{"compound": "Nb4Ru4CN3", "space_group": "P-1, triclinic", "method": "HSEsol", "electronic DOS in a window of about ±0.4 eV centered on the Fermi energy [states/eV per atom]": 0.341}
{"compound": "Ba3Ta2CrO9", "space_group": "P-3m1, trigonal", "system": "uniaxial [0001] strain of -1%", "method": "r2SCAN+rVV10", "electronic DOS in a window of about ±0.4 eV centered on the Fermi energy [states/eV per atom]": 0.134, "electron spin polarization in an energy window around EF [%]": -70.86, "maximum local spin moment [Bohr magnetons]": 2.303, "energy difference ΔE with respect to the unstrained lattice [meV atom⁻¹]": 1.103, "applied uniaxial stress (σ > 0 for tension) [GPa]": -2.724}
{"compound": "Ir2Rh4Al3Ge3", "space_group": "Pmmm, orthorhombic", "method": "r2SCAN", "electronic DOS in a window of about ±0.4 eV centered on the Fermi energy [states/eV per atom]": 0.326}
{"compound": "AgSb2F12", "space_group": "P-1, triclinic", "system": "under biaxial strain of -0.8% in the (001) plane", "method": "r2SCAN+D3(BJ)", "remark": "doubtful: the average over energy may be far from the value at the Fermi level itself, and can even change the other way", "electronic DOS in a window of about ±0.4 eV centered on the Fermi energy [states/eV per atom]": 0.210}